| formula | case | functional | surface energy [J/m^2] |
|---|---|---|---|
| anticotunnite Li₂S(010) | 9.4 Å thick film | SevenNet-0+D3(BJ) (machine-learned potential) | 0.85 |